Simulation summary

Task: estimate the rev-vdW-DF2 result for cyclo[C(CH2CH3)CH2CH2CH2CH2]* on Ru(10-15).
Answer: shortest bond from adsorbate C to surface Ru 2.14 Å, shortest bond from adsorbate H to surface Ru 1.83 Å, longest C-C bond length within the adsorbate 1.54 Å and C-H bond length within the adsorbate 1.23 Å